DFT results

Within RPBE-D3//r2SCAN+rVV10, BuPO3H2 adsorbed on hydroxylated anatase TiO2(001), with 4.7 terminal OH per nm² (intact molecule, surface coverage 0.78 nm^-2) (remark: not checked against measurements; the real surface's reconstruction is left out) is found to have an adsorption energy (negative if bound) of -1.41 eV. atomic F adsorbed on bare θ-TaN(0001), ending in Ta (coverage 1.12 per nm²) was studied in RPA@PBEsol//r2SCAN+rVV10 (remark: not checked against measurements; the surface is metastable, as it has a lower form), where its adsorption energy (negative if bound) equals -5.38 eV. disilazane adsorbed on bare Cu(111) (intact molecule, surface coverage 1.14 nm^-2) was studied in rev-vdW-DF2 (remark: the same calculation in r2SCAN+rVV10 missed its lab check), where its adsorption energy (negative if bound) equals -0.66 eV. H2O adsorbed at the a-Si3N4 surface with 4.3 nm⁻² NH2 and 4.3 nm⁻² NH (intact molecule, surface coverage 0.86 nm^-2) was studied in RPBE-D3//r2SCAN+rVV10 (remark: not checked against measurements; one small patch, and a learned potential made the glass; the surface is metastable, as it has a lower form), where its adsorption energy (negative if bound) equals -0.70 eV. CoCp(CO)2 adsorbed on Ge(100)-(2×1), with one H on each dimer atom (intact molecule, surface coverage 0.78 nm^-2) was studied in ωB97M-V//r2SCAN+rVV10 (remark: not checked against measurements), where its adsorption energy (negative if bound) equals -0.52 eV. CH2 on fluorinated monoclinic HfO2(-111) with 18.3 F/nm² (intact molecule, surface coverage 0.76 nm^-2) was studied in ωB97M-V//r2SCAN+rVV10 (remark: not checked against measurements; the surface is metastable, as it has a lower form; a bond of the surface opens), where its adsorption energy (negative if bound) equals -2.33 eV. Within RPBE//rev-vdW-DF2, the AlH2(acac) adsorbate on Ru(0001) (acac: acetylacetonate) (remark: the same calculation in rev-vdW-DF2 missed its lab check) is found to have an adsorption energy E_ads (negative = bound) of -2.16 eV and an energy of formation from Al(s), CH4(g), H2O(g) and H2(g) of 3.02 eV. Within HSE06-D3//r2SCAN+rVV10, adsorbed GeH4 on Si(110):H with every surface Si site bearing one H (intact molecule, surface coverage 0.80 nm^-2) (remark: not checked against measurements) is found to have an adsorption energy (negative if bound) of -0.22 eV. Within RPBE//rev-vdW-DF2, adsorbed CH3CH2OH on Ir(111) with preadsorbed F at 11.6 atoms/nm² (1.03 nm² surface supercell) (remark: the same calculation in rev-vdW-DF2 missed its lab check on clean surfaces) is found to have an adsorption energy E_ads (negative = bound) of -0.83 eV and an adsorption energy difference from the bare surface (positive if weaker) of -0.87 eV. SiH2F2/C54-TiSi2(131) (Si/Ti-terminated, axis convention a < b < c) was studied in RPBE//rev-vdW-DF2 (remark: the same calculation in rev-vdW-DF2 missed its lab check; some starts fell apart, so it may be short-lived), where its adsorption energy E_ads (negative = bound) equals -0.56 eV and its energy of formation from HF(g), SiH4(g) and H2(g) equals -2.78 eV. Within ωB97M-V//r2SCAN+rVV10, HCl adsorbed on bare InAs(110) (coverage 0.64 per nm², intact) (remark: the same calculation in r2SCAN+rVV10 missed its lab check) is found to have an adsorption energy (negative if bound) of -0.43 eV. SiCl4 adsorbed on fluorinated rutile SnO2(110), with 4.7 terminal F and 4.7 bridging F per nm² (coverage 0.78 per nm², intact) was studied in RPBE-D3//r2SCAN+rVV10 (remark: not checked against measurements; depends on the slab's thickness; at best metastable, as a reacted form is lower in r2SCAN+rVV10), where its adsorption energy (negative if bound) equals -0.35 eV.